PBE run on Gd3AlGe in Pm-3m (remark: doubtful) finished: near-Fermi-level density of states (DOS, window half-width ≈ 0.2 eV) = 0.807 states/eV per atom, spin polarization around the Fermi energy = -45.66 %
TPSS run on Ca2Ge in P63/mmc finished: near-Fermi-level density of states (DOS, window half-width ≈ 0.2 eV) = 0.081 states/eV per atom
rev-vdW-DF2 run on HgGeS2 in P-6m2, lattice fixed to that of HgSnS2 finished: near-Fermi-level density of states (DOS, window half-width ≈ 0.2 eV) = 0.224 states/eV per atom
PBEsol run on rock-salt HfC in Fm-3m finished: near-Fermi-level density of states (DOS, window half-width ≈ 0.2 eV) = 0.146 states/eV per atom
WC run on B2 ScRu in Pm-3m, at 8 GPa finished: near-Fermi-level density of states (DOS, window half-width ≈ 0.2 eV) = 0.818 states/eV per atom, mean Fermi speed = 5.669 10⁵ m/s
optB88-vdW run on V3Fe3Sn2 in P-6m2 finished: near-Fermi-level density of states (DOS, window half-width ≈ 0.2 eV) = 0.836 states/eV per atom, spin polarization around the Fermi energy = 19.42 %, highest spin moment of any atom = 1.935 μ_B
revTPSS run on W2MoGe3Si3 in I4mm, biaxially strained by -1% in the (001) plane finished: near-Fermi-level density of states (DOS, window half-width ≈ 0.2 eV) = 0.173 states/eV per atom, E_strained − E_unstrained = 4.464 meV atom⁻¹, average of the two in-plane principal stresses (tension taken as positive) = -5.044 GPa
PBE run on LaRuSi in P4/nmm, biaxially strained by -4.5% in the (001) plane finished: near-Fermi-level density of states (DOS, window half-width ≈ 0.2 eV) = 0.870 states/eV per atom, E_strained − E_unstrained = 55.09 meV atom⁻¹, average of the two in-plane principal stresses (tension taken as positive) = -7.755 GPa
optB88-vdW run on RuNi3Si4 in R3 finished: near-Fermi-level density of states (DOS, window half-width ≈ 0.2 eV) = 0.329 states/eV per atom
PBE run on LaB6 in Pm-3m finished: near-Fermi-level density of states (DOS, window half-width ≈ 0.2 eV) = 0.122 states/eV per atom
PBE run on VTa2NbN4 in P3m1, pressure: 6 GPa finished: near-Fermi-level density of states (DOS, window half-width ≈ 0.2 eV) = 0.344 states/eV per atom
LAK run on BaPd2P2 in P4/mmm, lattice fixed to that of BaPd2As2 (remark: doubtful) finished: near-Fermi-level density of states (DOS, window half-width ≈ 0.2 eV) = 0.215 states/eV per atom
r2SCAN run on eta-AuSn4 in Ccce, biaxially strained by -2.25% in the (001) plane finished: near-Fermi-level density of states (DOS, window half-width ≈ 0.2 eV) = 0.412 states/eV per atom, average of the two in-plane principal stresses (tension taken as positive) = -2.800 GPa
WC run on SnZrS2Te2, two-dimensional structure, in-plane εxx = εyy = +1.5% finished: near-Fermi-level density of states (DOS, window half-width ≈ 0.2 eV) = 0.279 states/eV per atom, E_strained − E_unstrained = 4.091 meV atom⁻¹, mean in-plane 2D stress (positive = tensile) = 1.025 N/m
r2SCAN run on Sr2ZnBi2 in Ibam (remark: doubtful) finished: near-Fermi-level density of states (DOS, window half-width ≈ 0.2 eV) = 0.035 states/eV per atom
revPBE+D3(BJ) run on RbBi2 in Fd-3m (remark: doubtful) finished: near-Fermi-level density of states (DOS, window half-width ≈ 0.2 eV) = 0.672 states/eV per atom
r2SCAN run on Ag in Fm-3m finished: near-Fermi-level density of states (DOS, window half-width ≈ 0.2 eV) = 0.258 states/eV per atom, mean Fermi speed = 14.71 10⁵ m/s, Hill shear modulus = 30.02 GPa, isotropic Young's modulus in the Voigt–Reuss–Hill (VRH) scheme = 82.17 GPa, C11 = 125.3 GPa, C12 = 93.33 GPa [observed: shear modulus 28 GPa (approximate), Young's modulus 83 GPa (bulk reference value), C11 124 GPa (single crystal, 300 K), C12 91.5 GPa (single crystal, 293 K, ultrasonic)]
LAK run on WMoN2 in Pmm2, strained +4.5% in shear between [010] and [100] finished: near-Fermi-level density of states (DOS, window half-width ≈ 0.2 eV) = 0.513 states/eV per atom, mean Fermi speed = 5.571 10⁵ m/s
PBEsol run on Ba2PbSnO6 in P4/mmm, biaxially strained by -1.5% in the (001) plane finished: near-Fermi-level density of states (DOS, window half-width ≈ 0.2 eV) = 0.031 states/eV per atom, E_strained − E_unstrained = 6.569 meV atom⁻¹, average of the two in-plane principal stresses (tension taken as positive) = -4.606 GPa
PW91 run on LuLaSn6 in P4/mmm finished: near-Fermi-level density of states (DOS, window half-width ≈ 0.2 eV) = 0.552 states/eV per atom
PBE run on BaNbMnAs2 in I-4m2 finished: near-Fermi-level density of states (DOS, window half-width ≈ 0.2 eV) = 0.469 states/eV per atom, spin polarization around the Fermi energy = -29.04 %, highest spin moment of any atom = 3.224 μ_B
r²SCAN+rVV10 run on Mg2AuAg in Fm-3m, biaxially strained by -1.5% in the (111) plane finished: near-Fermi-level density of states (DOS, window half-width ≈ 0.2 eV) = 0.244 states/eV per atom, mean Fermi speed = 13.48 10⁵ m/s
LDA (VWN) run on HfTi3N4 in C2/m, biaxially strained by -3% in the (100) plane finished: near-Fermi-level density of states (DOS, window half-width ≈ 0.2 eV) = 0.397 states/eV per atom
PBE run on TiSnSe4, two-dimensional structure, in-plane εxx = εyy = +2.4% (remark: doubtful) finished: near-Fermi-level density of states (DOS, window half-width ≈ 0.2 eV) = 0.247 states/eV per atom
PBEsol run on TaW2B6 in P6/mmm finished: near-Fermi-level density of states (DOS, window half-width ≈ 0.2 eV) = 0.446 states/eV per atom
rVV10 run on SnCdSeTe in R3m (remark: doubtful) finished: near-Fermi-level density of states (DOS, window half-width ≈ 0.2 eV) = 0.151 states/eV per atom
r2SCAN run on Zn2BiBr in R-3m, pressure: 2 GPa finished: near-Fermi-level density of states (DOS, window half-width ≈ 0.2 eV) = 0.273 states/eV per atom, mean Fermi speed = 8.718 10⁵ m/s
LDA run on SnMoSe4 in P3m1, pressure: 4 GPa (remark: doubtful) finished: near-Fermi-level density of states (DOS, window half-width ≈ 0.2 eV) = 0.272 states/eV per atom
vdW-DF run on W2Ti2Si3Ge in Pmm2 finished: near-Fermi-level density of states (DOS, window half-width ≈ 0.2 eV) = 0.446 states/eV per atom
PBEsol run on WTaN2 in P3m1, lattice fixed to that of WMoN2 finished: near-Fermi-level density of states (DOS, window half-width ≈ 0.2 eV) = 0.754 states/eV per atom
revPBE run on Hf2CN in R-3m, +0.75% uniaxial strain along [0001] finished: near-Fermi-level density of states (DOS, window half-width ≈ 0.2 eV) = 0.224 states/eV per atom
TPSS run on WC in P63mc, biaxially strained by +1% in the (0001) plane (remark: doubtful) finished: near-Fermi-level density of states (DOS, window half-width ≈ 0.2 eV) = 0.415 states/eV per atom